Computed values

According to r2SCAN on r2SCAN+rVV10 geometries, a surface Mo atom (bonded to 10 Mo, and to C of the adsorbate; level with the adsorbate-free surface's top heavy atom; one of 3 alike) beside reacted ZnMe2 (split into CH3Zn (on Mo) and CH3 (on Mo)) on bare Mo(110) (coverage 0.89 per nm²) (remark: other products may be lower) has a Bader charge on Mo in the ground state of 0.13 e, a final-state partial charge on Mo from Bader analysis, including the charge of the core hole of -0.31 e and a CLS_max − CLS_min for Mo 3d5/2 over like atoms (initial state) of 0.06 eV. At the rev-vdW-DF2 level, the reaction Ru(acac)3(g) + 5 O3(g) → Ru(s) + 6 CO2(g) + 9 CO(g) + 21/2 H2(g) (acac: acetylacetonate) (remark: this method missed its lab check, putting depositions too far uphill) shows an electronic energy change of the reaction, ΔE of -23.34 eV, a Gibbs reaction energy at 200 °C, all gases at 1 bar each of -38.65 eV, a Gibbs reaction energy at 300 °C, all gases at 1 bar each of -41.33 eV and a Gibbs reaction energy at 400 °C, all gases at 1 bar each of -44.02 eV.